When a neutral As interstitial in TiNbCAs (space group P63mc) (32-atom cell, from the pure elements) is calculated with GAM (remark: doubtful: it includes the strain energy of another functional's geometry), the formation energy is 4.64 eV.

When a neutral Al vacancy (site 2 of 5) in Pt-Cu-Al compound Pt3Cu2Al10 (space group No. 12) (vs. pure elements, 45 atoms/cell) is calculated with PBEsol, the formation energy is 2.32 eV.

When a neutral P vacancy (site 3 of 5) in In7GaP5As3 (space group No. 156) (vs. pure elements, 48 atoms/cell) is calculated with HSE06 (remark: doubtful: it includes the strain energy of another functional's geometry), the formation energy is 3.00 eV.

When neutral antisite Ga on the Sb sublattice (site 1 of 3) in Ga3Al3As2Sb4 (space group No. 25) (vs. pure elements, 24 atoms/cell) is calculated with r²SCAN+SOC (remark: doubtful: it includes the strain energy of another functional's geometry), the formation energy is 1.71 eV.

We ran PET-OMat-S (machine-learned potential) on a neutral As vacancy (site 2 of 2) in strontium gallium arsenide (Sr3Ga2As4) (space group No. 15) (vs. pure elements, 36 atoms/cell) and found that its formation energy is 2.04 eV.

When a neutral Te vacancy (next to 6 Ge) in SnGe3SeTe3 (space group No. 160) (vs. pure elements, 32 atoms/cell) is calculated with LDA (remark: doubtful: it includes the strain energy of another functional's geometry), the formation energy is 3.03 eV.

When neutral antisite Pt on the Pd sublattice in Ti2MnPt2PdAl2 (space group No. 115) (vs. pure elements, 32 atoms/cell) is calculated with optB88-vdW (remark: doubtful: it includes the strain energy of another functional's geometry), the formation energy is -0.29 eV.

When a neutral Mg vacancy (site 1 of 2) in Mg2HgZn2S5 (space group Cm) (30-atom cell, from the pure elements) is calculated with SevenNet-l3i5 (machine-learned potential), the formation energy is 4.78 eV.